formula  system  method  remark  segregation energy at the most favorable segregation site, referenced to the lowest-energy bulk Rh site (negative means segregation is favorable) [eV]
ruthenium at a Σ5 coincidence-site-lattice symmetric tilt boundary in fcc Rh, (210) plane and [001] tilt axis  areal solute density 1.24 atoms/nm²  DFT-r2SCAN  this method missed its lab check  -0.07